DFT results

Formula  Symmetry  Case  Method  Remark  Result  measured
LiYMgN2  P3m1  -  DFT-r2SCAN  -  G-modulus 103 GPa; Young's modulus (Y) 246 GPa  -
Nd3Sc2Ga3O12  Ia-3d  -  DFT-r2SCAN  4f moments left out  total magnetic moment per atom 0.00 Bohr magnetons per atom  -
Ga15RhSn8O40  P1  -  r2SCANh  -  computed E_gap 2.37 eV  -
MgBe2Zn2Po5(321)  C2  -  DFT-r2SCAN  -  specific surface energy 0.28 J/m2  -
InGaAs2  Pmn21  (001) surface  r2SCAN+rVV10  -  specific surface energy 0.96 J/m2  -
SrCu2SnSe4  Ama2  -  HSEsol  -  total magnetic moment per atom 0.00 Bohr magnetons per atom  -
Hf12O23  Cm  -  DD-r2SCANH with spin-orbit coupling  -  computed E_gap 3.43 eV  -
Ca5Sn2Te8  Immm  -  DFT-r2SCAN  -  ρ_calc 4.71 g/cm3; E_compound − E_competing phases 56 meV atom⁻¹; atomisation energy per atom 3.64 eV/atom; density of states at the Fermi level 0.13 per eV per atom  -
Y2BiSb  P4/mmm  -  DFT-r2SCAN  -  formation energy from the elements -1.26 eV/atom  -
MoB4(20-21)  P6_3/mmc  -  r2SCAN+rVV10  -  electron work function 5.25 eV  -
BiTiRuO6  P312  -  DFT-r2SCAN  -  formation energy from the elements -1.92 eV/atom  -
Ni5Ta3O12  R-3  -  DFT-r2SCAN  the magnetic order is undecided  total magnetic moment per atom 0.45 Bohr magnetons per atom  -
Mg3Zn8AlTe12  P1  -  HSEsol  -  total magnetic moment per atom 0.00 Bohr magnetons per atom  -
Mg13Ni4VO18  C2/m  -  r2SCAN+U  -  maximum local magnetic moment 2.20 μB; saturation magnetization 0.00 T; min(E_non-FM) − EFM -50 meV per magnetic atom  -
K2Ni9In7Sb4  R-3m  -  r2SCAN+rVV10  -  total magnetic moment per atom 0.00 Bohr magnetons per atom  -
W3TeS5  P321  -  DD-RSH-CAM with spin-orbit coupling  -  computed E_gap 1.02 eV  -
Sc3RhS6  R3  -  G₀W₀@r2SCAN, before the exciton  -  one-shot GW bandgap before subtracting the exciton binding energy 1.86 eV  -
Pb3O4  P4_2/mbc  -  G0W0 with spin-orbit coupling  -  computed E_gap 2.46 eV  band gap = 2.25 eV (red lead)
BaRuRhGe2  I-4m2  -  DFT-r2SCAN  -  formation energy from the elements -0.69 eV/atom  -
Cu7InAl6O14  P6_3/m  -  DFT-r2SCAN  -  total magnetic moment per atom 0.00 Bohr magnetons per atom  -
Ge4TeSe3  Pmn2_1  -  r2SCAN+rVV10  -  cell volume per atom 24.2 Å^3/atom  -
InAl2Sb3  C222  -  r2SCAN+rVV10  -  bulk modulus K 53 GPa  -
Ge2SiO6  P42/mnm  -  DFT-r2SCAN  -  cell volume per atom 8.8 Å^3/atom  -
MnTa3N4  Cmcm  -  r2SCAN+rVV10  -  ρ_calc 12.95 g/cm3; atomisation energy per atom 7.16 eV/atom; density of states at the Fermi level 0.142 per eV per atom  -
Ti(CO3)2  P2_1/c  -  DFT-r2SCAN  -  total magnetic moment per atom 0.00 Bohr magnetons per atom  -
HfZr2O6  Pbca  -  DFT-r2SCAN  -  ρ_calc 7.19 g/cm3; E_compound − E_competing phases 10 meV atom⁻¹; atomisation energy per atom 7.62 eV/atom  -
ZrPdSb  Pnma  (112) surface  DFT-r2SCAN  -  specific surface energy 1.16 J/m2  -
Hf4ZnN2(130)  Cmcm  -  DFT-r2SCAN  -  electron work function 3.73 eV  -
Rb2Ba4Mn5TeO18  R-3m  -  r2SCAN+U  -  cell volume per atom 13.3 Å^3/atom  -
Zr5C3S2  R-3m  -  DFT-r2SCAN  -  ρ_calc 6.14 g/cm3; E_compound − E_competing phases 0 meV atom⁻¹; atomisation energy per atom 7.17 eV/atom; density of states at the Fermi level 0.16 per eV per atom  -
CsInH4  Pnma  -  DFT-r2SCAN  -  ρ_calc 3.25 g/cm3; E_compound − E_competing phases 21 meV atom⁻¹; atomisation energy per atom 2.22 eV/atom  -
Hf6AgC4S4  P2/m  -  DFT-r2SCAN  -  formation energy from the elements -1.25 eV/atom  -